{"compound": "ZrSiO4", "space_group": "I4_1/amd, tetragonal", "system": "silicon vacancy, charge -1, spin 1/2, about C1 symmetry, nucleus: Zr with 8 O at 1.95 to 2.37 Å, 4.3 Å from the atom with the most spin", "method": "HSE06", "remark": "the state is in doubt; the isotropic part is numerically unsure by about 3 MHz; the isotropic part lacks core polarization", "⁹¹Zr principal hyperfine coupling constant of smallest magnitude [MHz]": -2.89, "zirconium-91 principal hyperfine coupling (intermediate in magnitude) [MHz]": -3.02, "largest-magnitude principal value of the ⁹¹Zr hyperfine tensor [MHz]": -4.62}
{"compound": "baddeleyite (ZrO2)", "system": "substitutional chlorine on the oxygen site, charge 0, spin 1/2, on the O site with 3 Zr at a mean 2.09 Å, about C1 symmetry, nucleus: Zr with 7 O at 2.06 to 2.30 Å, 5.58 Å from the atom with the most spin", "method": "HSE06", "remark": "hardly checked against measurements for such a metal; much of the isotropic part may be the PAW potential's error; the isotropic part is numerically unsure by about 3 MHz; the orbital term is left out, and may be large; the isotropic part lacks core polarization", "⁹¹Zr principal hyperfine coupling constant of smallest magnitude [MHz]": -4.49, "zirconium-91 principal hyperfine coupling (intermediate in magnitude) [MHz]": -5.24, "largest-magnitude principal value of the ⁹¹Zr hyperfine tensor [MHz]": -5.57}
{"compound": "HfZrO4", "space_group": "Pc", "system": "vacancy of Hf, polar orthorhombic phase, Hf and Zr in alternate (001) planes, charge -1, spin 1/2, about C1 symmetry, nucleus: Zr with 7 O at 2.04 to 2.29 Å, 5.12 Å from the atom with the most spin", "method": "HSE06", "remark": "the state is in doubt; the isotropic part is numerically unsure by about 3 MHz; the isotropic part lacks core polarization", "⁹¹Zr principal hyperfine coupling constant of smallest magnitude [MHz]": -0.31, "zirconium-91 principal hyperfine coupling (intermediate in magnitude) [MHz]": -0.32, "largest-magnitude principal value of the ⁹¹Zr hyperfine tensor [MHz]": -0.57}